Calculated properties

r2SCAN with spin–orbit coupling gives FeCo (Imma) an anisotropy constant K of 0.11 MJ/m³, a magnetocrystalline energy of 0.0079 meV per magnetic atom, a μ₀H_K of 0.12 T and a theoretical maximum energy product of 213 kJ/m³. When Fe0.5Co0.5 (alloy) is measured, the magnetic anisotropy constant is -0.0068 MJ/m³ (293 K, K1). r2SCAN with HSE06 band edges predicts that Cl_O in ZrTiO4 (P2/c) (site 4g at 0.24 0.08 0.59, in the growth that favours it most) (remark: further charges may be stable) has a formation energy with the Fermi level at midgap of 0.97 eV. r2SCAN with spin–orbit coupling gives Zr3Co (Cmcm) an orbital moment μL of Co for b-axis magnetisation of 0.038 Bohr magnetons. HSE06 with spin–orbit coupling predicts that BaHfOS2 (P4/mmm) has an undoped electrical conductivity over relaxation time along the a axis at 900 K of 3.5e-05 ×10¹⁸ per Ω m s and an intrinsic c-axis conductivity per unit relaxation time (σc/τ) at T = 900 K of 5.6e-06 ×10¹⁸ per Ω m s. r2SCAN meta-GGA gives the 193Ir Mössbauer spectrum of Hf2ZrIrAu2Al3 (Amm2) a quadrupole splitting ΔEQ of Ir of -2.08 mm/s, a principal EFG component Vzz at the Ir site of -13.5 ×10²¹ V/m² and an EFG asymmetry (Ir) of 0.06. r2SCAN+rVV10 predicts that Pt3Sn(111) on LiTaO3(11−20) (lithium niobate structure) (remark: this method failed a lab check: a work of adhesion's change between two substrates) has a work of separation (WoS) of 0.98 J m⁻², an interfacial work of adhesion (bounded above by 2γ of the metal) of 0.98 J m⁻² and a wetting angle θ of 115 degrees. HSE06 hybrid DFT predicts that the v_O-Ti_Zr complex in monoclinic ZrO2 (P21/c) has an E_bind (positive = bound) for Fermi energy at the conduction band edge of -0.29 eV. r2SCAN+U gives MnPO4·H2O (C2/c) (at 300 K) a lattice contribution to the thermal conductivity along a within one grain of size 100 nm of 7.6 W m⁻¹ K⁻¹, a lattice contribution to the thermal conductivity along b within one grain of size 100 nm of 7.0 W m⁻¹ K⁻¹ and a c-axis κph within one 100 nm crystallite of 5.0 W m⁻¹ K⁻¹. r2SCAN meta-GGA gives Ir2FeAl (P4/mmm) a principal EFG component Vzz at the Ir site of 1.35 ×10²¹ V/m², an EFG asymmetry (Ir) of 0.00, an Ir quadrupolar coupling constant CQ (absolute value) of 26.6 MHz and a highest NQR transition frequency for Ir of 13.3 MHz. r2SCAN with HSE06 band edges predicts that O_N in Zn2SnSiN4 (Pmn21) (site 2a at 0 0.68 0.33, in equilibrium with the phases into which the crystal would decompose) has a formation energy with the Fermi level at midgap of 0.13 eV. r2SCAN with spin–orbit coupling predicts that p-type carriers in CuAlBr4 (P-42c) (remark: The holes are so heavy that they may hop rather than move in bands, which the calculation assumes) has a maximum power factor divided by relaxation time at 300 K of 5.5 ×10¹⁰ W/(m K² s). GW (G0W0@HSE06) predicts that Sr3Cu2Zn2As4 (P-3m1) has a calculated band gap of 0.79 eV. HSE06 with spin–orbit coupling predicts that BiAsS3 (Pnma) has an intrinsic carrier density at 600 K of 5.3e+14 cm⁻³. r2SCAN with spin–orbit coupling predicts that V4MnFe3 (P4/mmm) has a Mn orbital magnetic moment (spin quantization axis along c) of 0.011 Bohr magnetons and a manganese orbital moment m_orb for S ∥ a of 0.011 Bohr magnetons. r2SCAN+rVV10 gives MnGaSe3 (Cmc21) a Mn RMS displacement per axis at 0 K of 0.047 Å, a Ga RMS displacement per axis at 0 K of 0.045 Å and a Se RMS displacement per axis at 0 K of 0.045 Å. r2SCAN+rVV10 with HSE06 band edges predicts that the HfSe3(001) (P21/m)/PbSe(110) (Fm-3m) interface (remark: this method missed its lab check) has a conduction band offset of HfSe3 with respect to PbSe of -0.37 eV.